- NaBa2VO5 (P21/m), species: CO2 H2O: r2SCAN energy release (−ΔE) on reactive uptake of CO2 2.99 eV per molecule, CO2 mass uptake (step 1) 5.1 %, energy release (−ΔE) on reactive uptake of H2O 1.81 eV per molecule, H2O mass uptake (step 1) 1.9 %